Calculated properties

DFT (r2SCAN) run on manganese(VI) oxide (MnO3) (space group No. 221) finished: average volume per atom = 11.4 Å^3/atom
DFT (r2SCAN) run on Nb5Pd (space group No. 65), treated as non-magnetic finished: average volume per atom = 17.5 Å^3/atom
DFT (r2SCAN) run on Ba3Zn2O5 (space group No. 2) finished: average volume per atom = 17.6 Å^3/atom
DFT (r2SCAN) run on NbMoSn2 (space group Pmm2) finished: average volume per atom = 20.9 Å^3/atom